{"formula": "KTlPaCl6", "sg": "#163", "xc": "r2SCAN+rVV10", "site moments (Pa) [μB]": 0.93}